Simulation summary

formula  symmetry  method  incompressibility [GPa]
Ag2CdGeSe3Te  Cm  PBEsol  51
hexagonal ordered BaGe₁.₅Si₀.₅  P6̄m2, no. 187  PBEsol  45
trigonal Ga₅InAs₆  P31m, no. 157  PBEsol  67
Mg3Zn2SeTe4  R3m  PET-OMAD-S (machine-learned potential)  40
Mg2CdZnS4  Cm  HSE06  62
InGaB2Sb4  Amm2  PET-MAD-S 1.6 (machine-learned potential)  65
monoclinic MgCaAsN₃  P2₁, no. 4  PET-OMat-S (machine-learned potential)  113
orthorhombic AgScSrSe₃  Cmcm, no. 63  PBEsol  54
tetragonal In₄PAsN₂  P4̄2m, no. 111  PET-OMAD-S (machine-learned potential)  84
cubic SnNiGe  F4̄3m, no. 216  optB88-vdW  90
MgAgCu2  I4/mmm  EAM (force field)  106
tetragonal ScGeSb  P4/nmm, no. 129  PBEsol  83
orthorhombic WZr₃N₄  Pmm2, no. 25  PET-OMat-S (machine-learned potential)  267
orthorhombic Sn₃Fe₆TiHf₂  Immm, no. 71  PBEsol  200
orthorhombic Pt₃Nb₅  Cmmm, no. 65  PBEsol  230
rhombohedral ordered Mg₀.₈Zn₀.₂O  R3̄m, no. 166  MACE-MPA-0 (machine-learned potential)  153
TiVInC  P-3m1  PBEsol  145
cubic NbScO₄  F4̄3m, no. 216  SevenNet-0+D3(BJ) (machine-learned potential)  72
cubic MgNiRuZr  F4̄3m, no. 216  PBEsol  150
orthorhombic RhLa₂Ge  Amm2, no. 38  HSE06  71
tetragonal GaCu₃Mg₄  P4/mmm, no. 123  PBEsol  69
rhombohedral Zn₂MgSr  R3̄m, no. 166  PBEsol  36
rhombohedral ordered Cd₀.₈Zn₀.₂Te  R3m, no. 160  Stillinger-Weber (force field)  45
tetragonal Ag₂AsPN₄  I4̄, no. 82  PBEsol  171